First-principles data

We ran LAK on the (100) surface of KGaF4 (space group I-4m2) (3.7 Å film) (remark: doubtful: it includes the strain energy of another functional's geometry) and found that its E_surf is 0.24 J m-2.